{"compound": "tetragonal calcium titanium oxide perovskite", "method": "evGW0@r²SCAN", "computed band-gap energy [eV]": 4.34, "experiment": "CaTiO3 (Pnma): band gap = 3.4 eV (n-type)"}
{"compound": "Ba2CuSi2O7", "space_group": "No. 113", "system": "N_O (site 1 of 3), 1/28 substitution", "method": "DFT-PBEsol", "M_tot per cell [μ_B]": 5, "largest local spin magnetic moment μ_spin [μ_B]": 0.642}
{"compound": "BaSrIn", "system": "(110) film, about 14 Å thick, with Ca for the outermost Ba", "method": "DFT-PBEsol", "mean density of states in a window of roughly ±0.2 eV centred on EF [states/eV per atom]": 1.411}
{"compound": "(001) Sc5S2 surface", "space_group": "No. 15", "system": "12.4 Å thick", "method": "r²SCAN+D3(BJ)", "remark": "doubtful: it includes the strain energy of another functional's geometry", "surface formation energy [J/m²]": 1.55}
{"compound": "(11-20) MgHf2C surface", "space_group": "No. 166", "system": "9.8 Å thick", "method": "DFT (LDA)", "WF [eV]": 3.53}
{"compound": "PdPtGe2S8", "space_group": "C2/m", "method": "vdW-DF2", "remark": "doubtful: it includes the strain energy of another functional's geometry", "ΔEf [eV/atom]": -0.23}
{"compound": "SnGe2Si3N8", "space_group": "No. 166", "method": "evGW0@r²SCAN", "computed widest band gap in the vicinity of the Fermi level [eV]": 3.470, "computed energy separation between the highest filled and lowest empty states [eV]": 3.470}
{"compound": "SrLaAgS2Te", "space_group": "No. 63", "system": "S_Ag^{×}, 36-atom supercell", "method": "DFT (r2SCAN)", "average nearest-neighbor outward relaxation at the defect site [Å]": 0.244, "maximum displacement of a host atom from its unrelaxed position [Å]": 0.943}
{"compound": "Mg4Pd3Au", "space_group": "R-3m", "system": "(11-20) surface, 6.7 Å film", "method": "DFT (r2SCAN)", "surface formation energy [J/m²]": 1.12}
{"compound": "Pt2Al3", "space_group": "No. 164", "system": "Zr_Pt, 1/18 substitution", "method": "DFT (r2SCAN)", "mean density of states in a window of roughly ±0.4 eV centred on EF [states/eV per atom]": 0.240}
{"compound": "TaSn2S4Se2", "space_group": "No. 1", "system": "Vac_Sn^{×} (next to 3 S and 3 Se), 36 atoms per supercell, pure elements as reference", "method": "DFT (r2SCAN)", "remark": "doubtful: it includes the strain energy of another functional's geometry", "formation energy [eV]": 2.32}
{"compound": "YGe2NbO8", "space_group": "No. 119", "system": "Fe_Ge (site 1 of 2), 1/6 substitution", "method": "hybrid DFT (HSE06)", "remark": "doubtful", "computed widest band gap in the vicinity of the Fermi level [eV]": 2.647, "M_tot per cell [μ_B]": 4}
{"compound": "(110) NaReF6 surface", "space_group": "No. 225", "system": "8.9 Å thick", "method": "r²SCAN+D3(BJ)-ATM", "VBM depth below vacuum [eV]": 6.18}
{"compound": "HfSn2S6", "system": "Ga_Sn in a sheet, 1/8 substitution", "method": "DFT (r2SCAN)", "a-axis lattice constant [Å]": 6.320, "geometric thickness (center to center of the outermost atoms) [Å]": 2.948, "mean distance between the dopant and its 6 nearest neighbours [Å]": 2.494, "per-atom area change ΔA/A0 [%]": -1.510}
{"compound": "(001) Zr3Ga3Al surface", "space_group": "No. 12", "system": "12.6 Å thick", "method": "PET-MAD-S 1.6 (machine-learned potential)", "surface formation energy [J/m²]": 1.97}
{"compound": "Ti4InSnC2", "space_group": "No. 187", "system": "Zn_In, 1/4 substitution", "method": "DFT (r2SCAN)", "remark": "doubtful", "ΔE_sub [eV]": 0.48}
{"compound": "Sc3RuAl3Sn2", "space_group": "P-62m", "system": "Hf substituting for Sc, 1 in 9", "method": "hybrid DFT (HSE06)", "ΔE_sub [eV]": 0.58}
{"compound": "BeHg4Se5", "space_group": "No. 82", "method": "r²SCAN+SOC", "ΔEf [eV/atom]": -0.39}
{"compound": "zinc-blende indium(III) phosphide", "space_group": "No. 216", "system": "Ti_In, 1/16 substitution", "method": "DFT-PBEsol", "M_tot per cell [μ_B]": 0.926, "largest local spin magnetic moment μ_spin [μ_B]": 0.638}
{"compound": "Ti5MoC4Si2", "space_group": "No. 156", "system": "Ti_Mo^{×}, 48-atom supercell", "method": "DFT (r2SCAN)", "average nearest-neighbor outward relaxation at the defect site [Å]": -0.010, "maximum displacement of a host atom from its unrelaxed position [Å]": 0.033}
{"compound": "La4Cu4As3P", "space_group": "No. 44", "method": "DFT (r2SCAN)", "ΔEf [eV/atom]": -1.09}
{"compound": "CdZnO2", "space_group": "R3m", "system": "neutral Zn-on-Cd antisite (site 2 of 2), 32-atom cell", "method": "DFT (r2SCAN)", "average nearest-neighbor outward relaxation at the defect site [Å]": -0.177, "maximum displacement of a host atom from its unrelaxed position [Å]": 0.211}
{"compound": "LaFeCoB2", "space_group": "No. 119", "system": "La_Fe^{×}, 25 atoms per supercell, pure elements as reference", "method": "hybrid DFT (HSE06)", "remark": "doubtful: it includes the strain energy of another functional's geometry", "formation energy [eV]": 4.83}
{"compound": "silicon(II) chloride", "space_group": "No. 62", "method": "r²SCAN+D3(BJ)", "computed widest band gap in the vicinity of the Fermi level [eV]": 2.126, "computed energy separation between the highest filled and lowest empty states [eV]": 2.126}
{"compound": "Ti5Ta5W2", "space_group": "No. 12", "system": "Ti_Ta^{×} (site 1 of 3), 36-atom supercell", "method": "DFT (r2SCAN)", "maximum displacement of a host atom from its unrelaxed position [Å]": 0.028}
{"compound": "In2TeSe", "space_group": "No. 166", "system": "Vac_In^{×}, 28-atom supercell", "method": "DFT-PBEsol", "mean density of states in a window of roughly ±0.4 eV centred on EF [states/eV per atom]": 0.394}
{"compound": "MnRhIrSi", "space_group": "F-43m", "method": "DFT-PBEsol", "mean density of states in a window of roughly ±0.4 eV centred on EF [states/eV per atom]": 0.599, "spin polarisation near the Fermi level [%]": -17.44, "largest local spin magnetic moment μ_spin [μ_B]": 3.618}
{"compound": "Zr2Rh2Au", "space_group": "P4/mbm", "method": "r²SCAN-L", "remark": "doubtful: it includes the strain energy of another functional's geometry", "ΔEf [eV/atom]": -0.69}
{"compound": "La4YSe5", "space_group": "No. 139", "method": "DFT-PBEsol", "bulk elastic modulus [GPa]": 79}
{"compound": "(11-20) NiCuAl2 surface", "space_group": "No. 160", "system": "5.5 Å thick", "method": "hybrid DFT (HSE06)", "WF [eV]": 4.41}
{"compound": "FeNi4Al", "space_group": "C2/m", "method": "DFT-PBEsol", "bulk elastic modulus [GPa]": 200}
{"compound": "Lu3Au3Sb4", "space_group": "No. 220", "system": "As_Sb, 1/16 substitution", "method": "DFT-PBEsol", "ΔE_sub [eV]": 0.06}